Calculations on the recoil ejection of P from the surface of bare GaP(110) (kick along the outward normal to the P atom, which has 4 P-Ga bonds to the surface and lies 2.13 Å below the highest atom, 1.25 nm² cell at 0 K, one trajectory after a recoil of 11.29 eV) with r2SCAN molecular dynamics yield a kinetic energy of P along the surface normal at t = 65.72 fs of 2.43 eV, a kinetic energy of P along the surface normal at t = 77.92 fs of 1.79 eV, a kinetic energy of P along the surface normal at t = 96.17 fs of 1.10 eV, a kinetic energy of P along the surface normal at t = 115.81 fs of 0.93 eV and a kinetic energy of P along the surface normal at t = 135.89 fs of 0.89 eV. Calculations on Fe(C) in diamond (C) (charge -1, spin 1/2, about C3v symmetry, nucleus: C with 4 C at 1.49 to 1.55 Å, 2.64 Å from the atom with the most spin, mean of 3 alike) with HSE06 yield a principal ¹³C hyperfine coupling constant of smallest magnitude of 14.8 MHz, an A(¹³C) principal value (second largest in magnitude) of 15.3 MHz, a largest-magnitude principal value of the ¹³C hyperfine tensor of 20.7 MHz and a core contribution to A_iso(¹³C) of -1.11 MHz. With detailed balance with unit sticking on rev-vdW-DF2, we obtain for CH2CHCCH on a C54 TiSi2(131) surface terminated by both Si and Ti atoms (indexed with a < b < c) (remark: this method missed its lab check on binding energies) a log10 of the desorption rate constant in s⁻¹ at 200 °C of -18.4, a log10 of the desorption rate constant in s⁻¹ at 300 °C of -11.8 and a log10 of the desorption rate constant in s⁻¹ at 400 °C of -7.3. With RPBE//rev-vdW-DF2, we obtain for SiHCl3* → SiHCl2* + Cl* on Si-terminated Mo3Si(110) with 8.9 Si/nm² preadsorbed (supercell area of 1.35 nm²) (remark: it binds differently on the clean surface; the clean surface's value is doubtful) a transition-state destabilisation relative to the clean surface, both energies referenced to the gas (positive = less stable) of 0.83 eV. With r2SCAN, we obtain for the rearranged defect that began as N on Au's site in AuAl (P21/m) (begun on the 2e Au site whose nearest neighbor is Al at 2.59 Å, cell with β = 92°) (remark: a host atom left its site as it relaxed) a ΔV_rel, 240-site supercell of -3.2 Å^3, a distance from the point-defect atom to the closest aluminum atom of 1.86 angstrom, an off-site displacement of N from its initial lattice site of 1.25 angstrom and a Bader charge on the N point-defect atom of -2.54 e. Calculations on F on O's site next to Mg on Ti's site in tetragonal SrTiO3 (I4/mcm) (charge 0, spin 1/2, on the O site with 4 Sr and 2 Ti at a mean 2.49 Å, about C1 symmetry, nucleus: Ti with 6 O at 1.85 to 2.09 Å, 2.02 Å from the atom with the most spin) with r2SCAN on HSE06 geometries (remark: this charge is never the stable one; some of the distortion may be the host's own; in a test radical the isotropic part was over 25% off the all-electron value) yield an A_iso(⁴⁷Ti) of 4.75 MHz and an axial component of the ⁴⁷Ti hyperfine tensor, (A∥ − a_iso)/2 of -0.25 MHz. Calculations on the reaction O-W(NtBu)2(NMe2)* + NH2 → O-W(NtBu)2(NMeCH2)* + NH3 (hydrogen abstraction by a radical; following O-H* + W(NtBu)2(NMe2)2 → O-W(NtBu)2(NMe2)* + HNMe2; the grafted W is bonded to one O of the surface) on hydroxylated α-cristobalite SiO2(101) (single silanols, 4.9 OH/nm²) (cell area 1.63 nm²) with rev-vdW-DF2//r2SCAN+rVV10 (remark: not checked against measurements) yield a reaction energy from separated reactants to separated products of -0.95 eV, an E(adsorbed products before desorption) − E(separated reactants) of -1.09 eV and a volatile by-product desorption energy of 0.15 eV. Calculations on an O atom (bonded to 3 In and 1 Zn; 2.60 Å from the defect) at an O vacancy with one H 2.8 Å away (charge -1; as H on metal; the missing O was bonded to 2 In and 1 Zn; the metals nearest to the vacant site are In at 1.8 Å, Zn at 1.9 Å, In at 2.5 Å, Zn at 2.7 Å and In at 3.6 Å) in amorphous InZnO_x (In/Zn = 5/1) with HSE06 on r2SCAN geometries (remark: such values missed their lab check; a learned potential made the glass; it may ionize in a larger cell; metals trap two of the electrons, and in HSE06 such forms are almost never as stable as charge +1) yield a ¹⁷O quadrupolar coupling constant C_Q of -1.26 MHz. With r2SCAN, we obtain for W replacing Si at the coincidence-lattice interface between Si-terminated CoSi2(111) and Ta-terminated TaN(0001) in the WC structure (substituting for Si 2.4 Å from the interface plane, one solute atom per 0.86 nm², matched at 7:12 surface cells, rotated by 10.9°, TaN strained by -2.2% and -2.2%) (remark: not checked against measurements; an idealized interface, with no sites tried inside the TaN; may depend strongly on the coverage) a segregation energy E_seg (zero: solute substituting in bulk CoSi2, negative: bound) of -0.13 eV. With HSE06, we obtain for O vacancy in amorphous In–Ga–Zn–O with a cation ratio In:Ga:Zn of 3:1:1 (Fermi level at the conduction band edge, relative to ½O2) (remark: a learned potential made the glass; not checked against measurements) a sample-to-sample standard deviation of the sum of the lowest formation energy and the long-range migration barrier, charge state +2 of 0.31 eV. With r2SCAN with semicore states, we obtain for an O atom (bonded to 3 Ga at 1.83 to 1.91 Å) (the higher in coupling of 2 such) in amorphous InGaO_x (In/Ga = 1/5) (undefected host, quenched structure no. 7) (remark: such values missed their lab check; a learned potential made the glass) a ¹⁷O quadrupolar coupling constant C_Q of 5.22 MHz. Calculations on a shorted capacitor of polar (Pca21) Hf0.5Zr0.5O2 (001) between Mo(110) electrodes (8 cation planes thick, ordered alloy, bcc Mo strained to fit the film, abrupt single-domain model, polarization counted from cubic fluorite, with Mg in place of all the outermost cations and 1 O removed for each outermost cation at its top interface, polarized toward the top interface) with RPBE on r2SCAN+rVV10 geometries (remark: the same calculation in HSE06 missed its lab check; the film became distorted at an interface) yield an EC − EF at the interface that the polarisation points away from of 1.51 eV, a conduction-band offset from the electrode Fermi level (P toward the interface) of 2.20 eV, a hole barrier height for polarization directed away from the interface of 2.65 eV and a p-type Schottky barrier with polarisation pointing towards the interface of 1.96 eV. Calculations on Sn migration by the vacancy mechanism in Ti2CN (I41/amd) (an ordered alloy, on Ti's site, paired with a vacancy of Ti) with r2SCAN (remark: not checked against measurements) yield a binding energy of the solute–vacancy pair (positive values mean binding) of 0.31 eV. Calculations on pyridine adsorbed on AlN(10-10), with one NH2 on each top Al and one H on each top N (intact molecule, surface coverage 1.08 nm^-2) with r2SCAN+rVV10 (remark: not checked against measurements) yield an E_ads (negative for stable adsorption) of -0.46 eV. Calculations on N(B) in c-BN (charge +1, spin 1/2, about C3v symmetry, nucleus: B with 4 N at 1.51 to 1.57 Å, 1.51 Å from the atom with the most spin, mean of 3 alike) with HSE06 (remark: in a test radical the isotropic part was over 25% off the all-electron value) yield a boron-11 hyperfine tensor eigenvalue closest to zero of -11.7 MHz, a boron-11 HFC principal value (second largest in magnitude) of -18.6 MHz, a boron-11 HFC principal value (largest in magnitude) of -20.1 MHz and a part of the ¹¹B hyperfine constant a_iso due to core-electron spin polarization of 1.64 MHz. Calculations on Zn on In's site in InAl3P4 (P-43m) (an ordered alloy) with DD-RSH-CAM (remark: this charge state isn't settled) yield a closest zinc–phosphorus distance, charge state 0 of 2.38 angstrom, a Zn dopant offset from the lattice site at q = 0 of 0.06 angstrom, a closest zinc–phosphorus distance, charge state -1 of 2.41 angstrom and a Zn dopant offset from the lattice site at q = -1 of 0.00 angstrom.